Calculated properties

## YSi2 (P6/mmm), (10-11) surface
DFT (r2SCAN) results
remark: on (10−11), N next to Si and Y, H to Si
r2SCAN energy of NH₃ fragments coadsorbed on neighboring sites: -0.32 eV

## Ni₂ZnSb (Fm-3m, No. 225), (110)-oriented surface
DFT (r2SCAN) results
remark: on (110), N next to Zn, H to Ni and Zn
r2SCAN energy of NH₃ fragments coadsorbed on neighboring sites: 0.09 eV